Simulation summary

PBEsol ΔSCF on r²SCAN+rVV10 geometries run on hydroxyl-covered wurtzite-type ZnO(0001) bearing 5.6 bridge-bonded OH groups per square nanometer, surface Zn atom (bonded to 3 O, and to F of the adsorbate; 1.4 Å below the adsorbate-free surface's top heavy atom; one of 2 alike) beside reacted NF3 (split into NO (with O from the slab, on O) and 3 × F (on Zn)), 0.92 nm⁻² coverage (remark: its lab check passed, but had no case like this; the slab has an unscreened polarization field; the slab's own field lowers the top's lines by roughly 0.2 eV against the substrate's; its calibration, in a metal, may not carry over; other products may be lower) finished: Zn 2p3/2 core-level binding energy (CLBE, from the surface's pre-adsorption vacuum level, aligned to one measured peak) = 1024.39 eV
PBEsol ΔSCF on r²SCAN+rVV10 geometries run on bare, unpassivated amorphous Al2O3, Zn atom (bonded to 2 C, and to O and Al of the surface) of intact adsorbed ZnEt2, 0.90 nm⁻² coverage (remark: its lab check passed, but had no case like this; one small patch, and a learned potential made the glass; its calibration, in a metal, may not carry over; at best metastable, as a reacted form is lower; a bond of the surface opens) finished: Zn 2p3/2 core-level binding energy (CLBE, from the surface's pre-adsorption vacuum level, aligned to one measured peak) = 1027.38 eV